Simulation summary

scalar-relativistic r2SCAN run on an isolated pair of neutral Co and Ge atoms, lowest electronic state found, spin-unrestricted finished: S² expectation value at an internuclear distance of 2 Å = 1.50
DFT (r2SCAN) run on amorphous In-Ga-Zn oxide (In:Ga:Zn = 3:1:1), O atom (bonded to 1 In, 1 Ga and 1 Zn; 3.06 Å from the defect) at an O vacancy (charge +2; the missing O was bonded to 2 In and 2 Zn; nearest metals Zn at 2.2 Å, Zn at 2.7 Å, In at 2.9 Å, Ga at 3.1 Å and Ga at 3.1 Å) (remark: such values missed their lab check; a learned potential made the glass) finished: ¹⁷O quadrupole coupling C_Q (eQV_zz/h) = 4.74 MHz, quadrupolar asymmetry parameter η_Q = 0.52
r2SCAN+rVV10 run on (001)-oriented polar orthorhombic ZrO2 (space group Pca2_1) between short-circuited (111)-oriented iridium electrodes, 8 cation planes thick, fcc Ir strained to fit the film, abrupt single-domain model, polarization counted from cubic fluorite (remark: the same calculation in HSE06 missed its lab check; the electrode is strained by up to 6.2%) finished: Schottky barrier for electrons Φ_Bn (P away from the contact) = 2.61 eV, Schottky barrier for electrons Φ_Bn (P toward the contact) = 2.30 eV, hole barrier Φ_h at the interface with negative bound polarization charge = 1.81 eV, depth of the valence-band maximum below the electrode Fermi level (P toward the interface) = 2.12 eV
rev-vdW-DF2//r2SCAN+rVV10 run on rearranged form of bare β-Si3N4(0001), after replacing 1.3 N per nm² by 3 F each, reaction N(surface) + 3/2 F2(g) → 3 F(surface) + 1/2 N2(g), 1.50 nm² cell (remark: not checked against measurements; a rebuilt layer, which a real surface needn't reach; its edge-sharing tetrahedra may be unusually reactive) finished: average ΔE of reaction over the coverage range from zero to the present coverage = -15.32 eV